c-elemental silicon, point defect Sc_{Si}, charge 0, spin 1/2, about Cs symmetry, nucleus: Sc with 4 Si at 2.61 to 2.67 Å, part of the defect, 2.67 Å from the atom with the most spin by PBEsol on HSE06 geometries (remark: sensitive to the k-mesh) => net spin on the atom (in its Voronoi cell) 0.142 electrons